DFT results

- SiH4* dissociation into SiH3* and H* on Si-terminated Mo3Si(110) with 17.7 preadsorbed O atoms per nm², 1.35 nm² cell: RPBE//rev-vdW-DF2 (remark: the layer has a lower arrangement that the search missed; the surface itself rearranges; the layer rearranges into a lower form than its reference; may include a further rebuilding of the surface; a reactant or product has no intact minimum) energy of the transition state relative to the gas-phase reactant 2.23 eV, energy of the transition state less that on the clean surface, both relative to the gas 2.86 eV
- the gas-phase dissociative electron attachment e⁻ + ScH(OiPr)2 → ScH(OiPr) + OiPr⁻: PBE0-D3(BJ)//ωB97X-D3(BJ) (remark: not checked against measurements) thermochemical threshold energy at 0 K 3.30 eV
- Ga2O3 in the amorphous state, O atom (bonded to 3 Ga; 3.57 Å from the defect) at an O vacancy with one H 2.5 Å away (charge -1; as H on metal; the missing O was bonded to 3 Ga; the metals nearest to the vacant site are Ga at 1.1 Å, Ga at 1.6 Å, Ga at 2.5 Å, Ga at 3.1 Å and Ga at 3.4 Å): HSE06 on r2SCAN geometries (remark: such values missed their lab check; a learned potential made the glass; metals trap two of the electrons) quadrupole coupling C_Q of ¹⁷O 6.29 MHz
- the reaction NiCp(NO)* → Ni(NO)* + (Cp)* on Ni-terminated δ-Ni2Si(100) (axes b < a < c) precovered with 5.7 CH3 per nm², 1.05 nm² cell: optB88-vdW//rev-vdW-DF2 (remark: the same calculation in rev-vdW-DF2 missed its lab check on clean surfaces' barriers; the layer rearranges into a higher form than its reference, and a lower one may exist) activation barrier from the adsorbed reactant 1.57 eV, energy of the transition state relative to the gas-phase reactant -0.16 eV
- P at the [-111] Σ13 (431) symmetric tilt grain boundary in fcc Cu, substituting for Cu 1.2 Å from the boundary plane, one solute atom per 0.98 nm²: r²SCAN (remark: this method missed its lab check) segregation energy from a substitutional site in bulk Cu (negative if bound) -0.47 eV
- aluminum nitride, N vacancy defect neighboring a Si-on-Al substitution, charge +1, spin 1/2, about Cs symmetry, nucleus: Al with 4 N at 1.88 to 1.90 Å, 6.3 Å from the atom with the most spin, mean of 2 alike: PBEsol on HSE06 geometries (remark: the isotropic part lacks core polarization) isotropic ²⁷Al hyperfine coupling a 12.1 MHz, axial ²⁷Al hyperfine coupling b (A∥ = a + 2b) 1.28 MHz
- MgZn7Se8 (space group F-43m, no. 216), C in an interstitial position, an ordered alloy: DD-RSH-CAM (remark: a lower state may be missing; this method missed its lab check) transition level above valence band (0/-1) 2.46 eV, transition level below conduction band (0/-1) 0.74 eV, transition level above valence band (-1/-2) 2.87 eV, transition level below conduction band (-1/-2) 0.33 eV
- 4H-SiC(11-20), clean before adsorbing 7.5 Cl nm⁻², reaction Cl(g) → Cl(surface), 1.07 nm² cell: RPBE//r2SCAN+rVV10 (remark: r2SCAN+rVV10 missed its lab check on metals) mean reaction energy (from zero up to this coverage) -2.98 eV
- free-standing ZrO2 slab (parent phase: tetragonal P42/nmc, orientation: (101), cation layers: 6), indexed on a 3.6 × 3.6 × 5.2 Å cell, bare, doped with 1 N for O and 1 F for O per 45 Å² cell, dopants in the outermost cation layer: PBEsol on r2SCAN+rVV10 geometries (remark: not checked against measurements) solution energy (taking up HF and NH3 and giving off H2O) 0.815 eV per N, change on doping in the vacuum-level step (face near the dopants minus far face) -0.22 eV
- α-cristobalite SiO2(101) surface with 4.9 single silanol groups per nm², loss peak (mostly the Si-O stretch of O bonded to Si and Zn) in the infrared difference spectrum (after less before, reacting groups only, field normal to the surface, 20 cm-1 line width) of the step Zn-O-H* + Hf(NMe2)4 → Zn-O-Hf(NMe2)3* + HNMe2 (earlier: ZnMe2 binds at O-H and loses Me as CH4, then H2O replaces the grafted group's Me with OH, releasing CH4), 1.6 nm² cell: r2SCAN+rVV10 (remark: not checked against measurements; the product may have lower forms) infrared intensity lost (per cell, as that of one line of the same height) 73 km/mol
- sphalerite-type GaN with Be and Ge occupying 4.17% and 4.17% of the cation sublattice, respectively, stress-free, one quasi-random Ga44Be2Ge2N48 cell: r2SCAN+rVV10 (remark: not checked against measurements) lattice constant a 4.467 Å
- amorphous In-Ga-Zn oxide (In:Ga:Zn = 1:3:6), O atom (bonded to 1 Ga and 2 Zn; 2.95 Å from the defect) at an O vacancy (charge +2; the missing O was bonded to 1 Ga and 2 Zn; nearest metals Zn at 1.8 Å, Ga at 2.4 Å, Zn at 2.5 Å, Zn at 2.7 Å and Ga at 2.8 Å): r²SCAN (remark: such values missed their lab check; a learned potential made the glass; includes a lasting rearrangement of the glass) quadrupole coupling C_Q of ¹⁷O -5.48 MHz, field-gradient asymmetry η 0.77